Calculated properties

formula  method  remark  energy change when the adatom swaps with a surface atom [eV]
Cu self-adatom on Cu(111) with 25 at.% Bi in the outermost layer  r2SCAN+rVV10  the added element's arrangement is assumed  -0.703
a single Mo adatom on Co(0001) with Ag in a quarter of its top layer  RPBE  functionals disagree on its spin; the added element's arrangement is assumed  -1.744
single Ru adatom on the W(110) surface whose outermost layer is one-quarter Sb  r2SCAN+rVV10  the adatom is metastable, as it's lower once it enters or rearranges the surface; the adatom is partly embedded, or the surface buckles under it; the added element's arrangement is assumed  -1.917
single Ru adatom on the Mo(110) surface whose outermost layer is one-quarter Si  r2SCAN+rVV10  the added element's arrangement is assumed  -0.332